Calculated properties

At the r2SCANh+SOC level, Ag1 Ba2 Cd2 Cu1 S5 [Cm, #8] ((001) biaxial strain, ε = +1.5%) shows a calculated band gap of 1.9 eV. At the DD-r2SCANH level, Ba2 F1 H1 I2 [P-4m2, #115] shows a calculated band gap of 5.6 eV. According to HSEsol, ZnYSn2 [P4/mmm] has a calculated band gap of 0.0 eV. According to LDA, As2 B3 Sb1 [Imm2, #44] ((010) biaxial strain, ε = +1.2%) has a calculated band gap of 0.9 eV. According to r2SCAN, Ba4P2O [Cmce] (-1% biaxial strain in the (001) plane) has a calculated band gap of 1.3 eV. According to SCAN, Al1 Ga1 In1 P3 [Cm, #8] (fixed InGaAlAs3 cell) has a calculated band gap of 1.3 eV. At the r2SCAN-L level, S1 Se1 Zn2 [P-4m2, #115] shows a calculated band gap of 1.9 eV. According to HSEsol, Cd4 Se5 Sn1 [I-4, #82] has a calculated band gap of 1.8 eV.